According to r²SCAN, a (010)-oriented surface of Cu₃Ni₂Pt (Cm) (7.8 Å thin film) has a net magnetization of 0.23 Bohr magnetons per atom.